First-principles data

1. HfZrTi2N4 (P4mm), (110) surface, 11.0 Å film: HSE06 density of states within about 0.2 eV of the Fermi level 0.283 states/eV per atom
2. ruthenium monoboride (10-10) surface (P63/mmc), film 4.9 angstroms in thickness: HSE06 density of states within about 0.2 eV of the Fermi level 0.381 states/eV per atom
3. Mg3Y3Pd2Au, (10-10) film, about 13 Å thick (on the ordered crystal's own axes), with Sc for the outermost Y: LDA density of states within about 0.2 eV of the Fermi level 0.907 states/eV per atom
4. TiIrGe (P-6m2): HSE06 density of states within about 0.2 eV of the Fermi level 0.517 states/eV per atom, mean Fermi velocity 5.438 10⁵ m/s
5. Ca2AgCu2 (010) surface (C2/c), film 11.1 angstroms in thickness: HISS density of states within about 0.2 eV of the Fermi level 0.421 states/eV per atom
6. Y2SbTe (11-20) surface (R-3m), film 4.3 angstroms in thickness: r2SCAN density of states within about 0.2 eV of the Fermi level 0.721 states/eV per atom
7. MgRuIrSn (110) surface (F-43m), film 8.9 angstroms in thickness: SG4 density of states within about 0.2 eV of the Fermi level 0.765 states/eV per atom
8. Y3Ni2Zn (101) surface (P4/mmm), film 12.9 angstroms in thickness: MS0 density of states within about 0.2 eV of the Fermi level 0.694 states/eV per atom
9. SrPdP (P63/mmc): PBEsol density of states within about 0.2 eV of the Fermi level 0.600 states/eV per atom, shear modulus (Hill average) 34.76 GPa, Young's modulus (Hill average) 91.48 GPa, elastic constant C11 159.2 GPa, elastic constant C12 98.40 GPa, elastic constant C13 41.20 GPa
10. Sn3AsTe2 (110) surface (I4/mmm), film 9.1 angstroms in thickness: PBEsol density of states within about 0.2 eV of the Fermi level 0.481 states/eV per atom
11. LaIrIn4 (Pmma), (001) surface, 22.3 Å film: HSE06 density of states within about 0.2 eV of the Fermi level 0.233 states/eV per atom
12. MnFe2Ni (110) surface (P4mm), film 6.9 angstroms in thickness: r2SCAN density of states within about 0.2 eV of the Fermi level 0.734 states/eV per atom, spin polarisation near the Fermi level -53.09 %, largest spin moment on one atom 3.881 μB
13. NaCl-type uranium monoarsenide: r2SCAN density of states within about 0.2 eV of the Fermi level 1.932 states/eV per atom, mean Fermi velocity 1.504 10⁵ m/s, spin polarisation near the Fermi level 77.84 %, largest spin moment on one atom 2.330 μB; vs measured: ordered moment = 2.2 μB (for U)
14. FeCr2S4 (C2/m), (010) surface, 6.2 Å film: PBEsol (remark: doubtful) density of states within about 0.2 eV of the Fermi level 0.736 states/eV per atom, spin polarisation near the Fermi level -38.32 %, largest spin moment on one atom 1.736 μB
15. Hf3Zn2In, (101) surface slab, t_film ≈ 12 Å, surface ∥ parent {301}_tet, Al replacing the outermost Zn: PBEsol density of states within about 0.2 eV of the Fermi level 1.027 states/eV per atom
16. Ni2AuSn2 (P3m1), (11-20) surface, 8.5 Å film: HSE12+SOC density of states within about 0.2 eV of the Fermi level 0.384 states/eV per atom
17. TaNi (001) surface (P4/nmm), film 5.8 angstroms in thickness: WC density of states within about 0.2 eV of the Fermi level 1.712 states/eV per atom
18. PtNi6Zn2 (100) surface (C2/m), film 3.8 angstroms in thickness: r2SCAN density of states within about 0.2 eV of the Fermi level 0.813 states/eV per atom, spin polarisation near the Fermi level -57.07 %, largest spin moment on one atom 0.939 μB
19. CaLaIrCu (110) surface (Amm2), film 8.6 angstroms in thickness: r2SCAN density of states within about 0.2 eV of the Fermi level 0.519 states/eV per atom
20. LaScPt2Ge2 (P-3m1), (10-10) surface, 7.6 Å film: vdW-DF-C09 density of states within about 0.2 eV of the Fermi level 0.694 states/eV per atom
21. Zr2TiN2 (C2/m): LDA density of states within about 0.2 eV of the Fermi level 0.442 states/eV per atom
22. Hf2Al (I4/mcm): MS-PBEl density of states within about 0.2 eV of the Fermi level 1.027 states/eV per atom
23. BaCu2Si (10-10) surface (P63/mmc), film 3.6 angstroms in thickness: PBEsol (remark: doubtful) density of states within about 0.2 eV of the Fermi level 0.377 states/eV per atom
24. MgMnP (P4/nmm): r2SCAN density of states within about 0.2 eV of the Fermi level 0.320 states/eV per atom, spin polarisation near the Fermi level 41.79 %, largest spin moment on one atom 2.488 μB